Simulation summary

LDA predicts that NbIr5 [No. 65] (remark: doubtful: it includes the strain energy of another functional's geometry) has an enthalpy of formation of -0.36 eV atom⁻¹. rSCAN gives Cd6Se3TeS2 [No. 157] (remark: doubtful: it includes the strain energy of another functional's geometry) an enthalpy of formation of -0.73 eV atom⁻¹.